DFT results

r2SCAN gives Sr$_{2}$PbF$_{6}$ (Immm) a Sr-projected mean phonon frequency of 145 cm-1, a Pb-projected mean phonon frequency of 82 cm-1 and a F-projected mean phonon frequency of 232 cm-1.
HSE06 with spin–orbit coupling gives conduction electrons in C$_{6}$H$_{8}$Cl$_{2}$N$_{2}$O$_{2}$Zn (Pc) (remark: The electrons are so heavy that they may hop rather than move in bands, which the calculation assumes) a thermoelectric power (TEP) at 900 K with doping of 1e+18 per cubic centimetre of -776 μV K⁻¹, a thermoelectric power (TEP) at 900 K with doping of 1e+19 per cubic centimetre of -577 μV K⁻¹, a thermoelectric power (TEP) at 900 K with doping of 1e+20 per cubic centimetre of -378 μV K⁻¹ and a thermoelectric power (TEP) at 900 K with doping of 1e+21 per cubic centimetre of -176 μV K⁻¹.
HSE06 with spin–orbit coupling gives conduction electrons in vaterite-type YBO$_{3}$ (C2/c) a peak τ-scaled power factor σS²/τ at 300 K of 14 ×10¹⁰ W/(m K² s), a peak τ-scaled power factor σS²/τ at 600 K of 26 ×10¹⁰ W/(m K² s) and a peak τ-scaled power factor σS²/τ at 900 K of 35 ×10¹⁰ W/(m K² s).
r²SCAN and r²SCAN+rVV10 predicts that Cs2PtSb2 (Cmcm) has an optical permittivity ε$_{opt}$ of 8.26, an ionic permittivity of 4.49, an index of refraction of 2.87, a refractive index anisotropy (Δn) of 0.615, an electronic zero-frequency reflectivity R(0) of 0.234 and an electronic dipole polarizability of 32.4 Å³ per formula unit.
r2SCAN predicts that Sr2Al6O11 (Pnnm) has a phonon contribution to the Helmholtz free energy (T = 50 K) of 83 meV/atom, a phonon contribution to the Helmholtz free energy (T = 100 K) of 82 meV/atom, a phonon contribution to the Helmholtz free energy (T = 200 K) of 75 meV/atom, a phonon contribution to the Helmholtz free energy (T = 298 K) of 62 meV/atom, a phonon contribution to the Helmholtz free energy (T = 600 K) of -11 meV/atom and a phonon contribution to the Helmholtz free energy (T = 1000 K) of -160 meV/atom.
r²SCAN+U gives NdMnO3 (Pnma) (at 300 K) a grain-interior phonon thermal conductivity parallel to a at 100 nm grain size of 3.6 W/(m K), a lattice thermal conductivity κ$_{L}$ of an individual 100 nm crystallite along the b axis of 5.5 W/(m K) and a κ$_{L}$ along c in a single 100 nm grain of 4.1 W/(m K).
r2SCAN predicts that Y$_{2}$Ni$_{2}$In (Cmmm) (remark: without LO-TO splitting) has an ω$_{max}$(Γ) of 217 cm-1.
HSE06 with spin–orbit coupling gives holes in Sr$_{3}$CaO$_{4}$ (Cmmm) a thermoelectric power (TEP) at 300 K with doping of 1e+18 per cubic centimetre of 667 μV K⁻¹, a thermoelectric power (TEP) at 300 K with doping of 1e+19 per cubic centimetre of 470 μV K⁻¹, a thermoelectric power (TEP) at 300 K with doping of 1e+20 per cubic centimetre of 285 μV K⁻¹ and a thermoelectric power (TEP) at 300 K with doping of 1e+21 per cubic centimetre of 148 μV K⁻¹.
r2SCAN predicts that TaB (Cmcm) has a transition temperature T$_{c}$ calculated with μ* set to 0.10 of 0.00 K and a transition temperature T$_{c}$ calculated with μ* set to 0.16 of 0.00 K.
r²SCAN+rVV10 predicts that Ag$_{3}$TaTe$_{2}$Se$_{2}$ (Cmm2) has an Ag-projected mean phonon frequency of 94 cm-1, a Ta-projected mean phonon frequency of 142 cm-1, a Te-projected mean phonon frequency of 117 cm-1 and a Se-projected mean phonon frequency of 160 cm-1.
r²SCAN with spin–orbit coupling predicts that electrons in BaTa2O6 (P-31m) (remark: The electrons are so heavy that they may hop rather than move in bands, which the calculation assumes) has a thermoelectric power (TEP) at 900 K with doping of 1e+18 per cubic centimetre of -909 μV K⁻¹, a thermoelectric power (TEP) at 900 K with doping of 1e+19 per cubic centimetre of -711 μV K⁻¹, a thermoelectric power (TEP) at 900 K with doping of 1e+20 per cubic centimetre of -512 μV K⁻¹ and a thermoelectric power (TEP) at 900 K with doping of 1e+21 per cubic centimetre of -314 μV K⁻¹.
r²SCAN+U gives La$_{3}$YFe$_{4}$O$_{12}$ (Pm) (calculated at 300 K) a κ$_{lat}$ (a axis) of 5.0 W/(m K), a lattice thermal conductivity κ$_{l}$ in the b direction of 4.5 W/(m K) and a κ$_{ph}$ ∥ c of 3.9 W/(m K).
r2SCAN predicts that perovskite SrTaO2N (I4/mcm) (remark: has imaginary modes) has a most imaginary phonon frequency of -256 cm-1 and a maximum phonon wavenumber of 917 cm-1.
r²SCAN+rVV10 gives CaBiSe$_{2}$F (P4/nmm) a specific isochoric heat capacity c$_{v}$ at T = 298 K of 0.278 kJ/(kg K).
HSE06 with spin–orbit coupling predicts that holes in SrSc$_{2}$S$_{4}$ (Pnma) has a thermoelectric power (TEP) at 300 K with doping of 1e+18 per cubic centimetre of 490 μV K⁻¹, a thermoelectric power (TEP) at 300 K with doping of 1e+19 per cubic centimetre of 294 μV K⁻¹, a thermoelectric power (TEP) at 300 K with doping of 1e+20 per cubic centimetre of 118 μV K⁻¹ and a thermoelectric power (TEP) at 300 K with doping of 1e+21 per cubic centimetre of 45 μV K⁻¹.
r2SCAN gives Zn2TiF8 (C2/m) (at 300 K) a median mean free path of heat-carrying phonons of 12 nm, a κ-weighted median phonon speed of 2.5 km/s and a median relaxation time of heat-carrying phonons of 3.7 ps.